Calculations on Sc6GeSe3S2 [C2/m] with r2SCAN meta-GGA yield a formation energy of -1.8 eV per atom.

With r2SCAN meta-GGA, we obtain for ZrAuGa [P6₃mc] a formation energy of -0.7 eV per atom.